When diffusion of the pair of substitutional P and a vacancy on Al sites along the Σ3 (111)[1-10] symmetric tilt grain boundary in CsCl-type IrAl is calculated with DFT (PBEsol) (remark: not checked against measurements), the segregation energy relative to the same defect in bulk IrAl (negative = favourable) is -0.50 eV.